Computed values

| formula | space group | case | functional | one-dimensional root mean square displacement of germanium atoms at 298 K (PBEsol) [Å] |
|---|---|---|---|---|
| tetragonal Ti2TaGe2 | P4/mbm | element: Ge | PBEsol, harmonic | 0.060 |
| orthorhombic TaRuGe | Pnma | element: Ge | PBEsol, harmonic | 0.075 |
| tetragonal OsBeGe | I4mm | element: Ge | PBEsol, harmonic | 0.057 |
| orthorhombic HfGe | Cmcm | element: Ge | PBEsol, harmonic | 0.074 |
| orthorhombic TaRhGe | Pnma | element: Ge | PBEsol, harmonic | 0.063 |